Simulation summary

compound & symmetry & functional & remark & spin magnetic moment of Ho [Bohr magnetons] & lab value \\
\hline
hcp Ho & P63/mmc & LAK & 4f moments left out & 0.38 & ordered moment = 9.5 μB (hexagonal, for Ho, neutron diffraction) \\